Within DFT-r2SCAN, the (310) face of titanium cobalt antimonide Ti5CoSb2 (I4/mcm) is found to have a surface energy σ of 1.40 J/m^2.
The (111) face of yttrium tungsten nitride YWN2 (Pnma) was studied in r2SCAN+rVV10, where its surface energy σ equals 2.45 J/m^2.
Within DFT-r2SCAN, the (015) face of vanadium aluminum carbide V5AlC2 (Immm) is found to have a surface energy σ of 2.74 J/m^2.
The (001) face of Ag2GeS4Sr (I-42m) was studied in DFT-r2SCAN, where its surface energy σ equals 0.37 J/m^2.
Within DFT-r2SCAN, the (001) face of Hf-Nb-In compound Hf2NbIn (Cmcm) is found to have a surface energy σ of 1.85 J/m^2.
Within DFT-r2SCAN, the (210) surface of Y2Tl3 (P4/m) is found to have a surface energy σ of 0.79 J/m^2.
The (101) surface of CaCdSi2P4 (I-4) was studied in DFT-r2SCAN (remark: perhaps lowered by a distortion), where its surface energy σ equals 0.79 J/m^2.
Within DFT-r2SCAN, the (100) face of AsRuTe (P21/c) is found to have a surface energy σ of 0.87 J/m^2.
Within DFT-r2SCAN, the (110) surface of CaCl2 (Pbcn) is found to have a surface energy σ of 0.28 J/m^2.
The (210) face of BFMg2O3 (Pnma) was studied in DFT-PBEsol, where its surface energy σ equals 0.73 J/m^2.
The (110) face of cubic perovskite CaO3Ti was studied in DFT-r2SCAN, where its surface energy σ equals 0.91 J/m^2.
Within DFT-r2SCAN, the (110) face of lithium boride LiB6 (Pm-3m) is found to have a surface energy σ of 1.41 J/m^2.